Formula  Symmetry  Functional  Other spins edge below the valence band top [eV]  Other spins edge above the conduction band bottom [eV]
Li3Y2USe6  C2/m  r²SCAN  1.87  0.19